WC predicts that PtNi5Al2 in R-3m (at 4 GPa) has a DOS near E<sub>F</sub> (about ±0.2 eV) of 0.758 states/eV per atom. TPSS gives PbSiGe2 in Pmm2 a DOS near E<sub>F</sub> (about ±0.2 eV) of 0.068 states/eV per atom. GGA-PBEsol predicts that Ni2 Pd1 Pt1 Si4 in Pm, no. 6 (+2.25% uniaxial strain along [010], other dimensions held) has a DOS near E<sub>F</sub> (about ±0.2 eV) of 0.242 states/eV per atom, an E(ε) − E(0) of 4.470 meV per atom and a uniaxial stress (tension positive) of 5.174 GPa. PW91 predicts that C1 Si1 Sn2 in P-4m2, no. 115 (remark: doubtful) has a DOS near E<sub>F</sub> (about ±0.2 eV) of 0.105 states/eV per atom. RPBE gives L12 trititanium aluminide in Pm-3m, no. 221 a DOS near E<sub>F</sub> (about ±0.2 eV) of 0.947 states/eV per atom and a Fermi velocity averaged over the Fermi surface of 2.351 10⁵ m/s. TPSS gives NbW in Pm-3m a DOS near E<sub>F</sub> (about ±0.2 eV) of 0.621 states/eV per atom. GGA-PBEsol gives beta1-divanadium hydride (-3% biaxial strain in the (001) plane) a DOS near E<sub>F</sub> (about ±0.2 eV) of 0.699 states/eV per atom and a Fermi velocity averaged over the Fermi surface of 3.674 10⁵ m/s. r²SCAN predicts that CaBAs in C2/m (-2.4% biaxial strain in the (001) plane) has a DOS near E<sub>F</sub> (about ±0.2 eV) of 0.628 states/eV per atom, an E(ε) − E(0) of 5.293 meV per atom and a mean in-plane stress (negative in compression) of -1.723 GPa.